According to SevenNet-0 (machine-learned potential), B2Al10AsP7Sb4 in Cm has a volume of 22.5 Å³/atom.

At the PBEsol level, AgAuS$_4$ in P2/c, #13 shows a volume of 19.6 Å³/atom.